Simulation summary

## reaction Mo(PhMe)2(g) + 10 CH3OH(g) → Mo(s) + 10 CO(g) + 14 CH4(g)
RPBE//rev-vdW-DF2 results
remark: this method missed its lab check, putting depositions too far uphill
electronic energy change of the reaction, ΔE: -2.90 eV
thermodynamic driving force as ΔG of reaction at 200 °C, each gas at 1 bar: -13.06 eV
thermodynamic driving force as ΔG of reaction at 300 °C, each gas at 1 bar: -14.88 eV
thermodynamic driving force as ΔG of reaction at 400 °C, each gas at 1 bar: -16.68 eV